DFT results

FeCo3Ni12 [Amm2, no. 38] | hybrid DFT (HSE06) (remark: doubtful: the run may have ended in a false, metastable or unconverged electronic or spin state) | N(E) within ~0.4 eV of EF 0.321 states/eV per atom | spin polarization near the Fermi level -34.88 %
ScMoCr4 [F-43m, no. 216], cobalt replacing chromium, 6.25% Co | rMS-RPBEl | N(E) within ~0.4 eV of EF 0.887 states/eV per atom
PtPdTe3Se, neutral tellurium vacancy (site 1 of 3) in a sheet, 24-atom cell | r2SCAN+rVV10 | N(E) within ~0.4 eV of EF 0.425 states/eV per atom
La2YSb2 [P4/mbm, no. 127], silicon replacing antimony, 1 in 16 | hybrid DFT (HSE06) | N(E) within ~0.4 eV of EF 0.664 states/eV per atom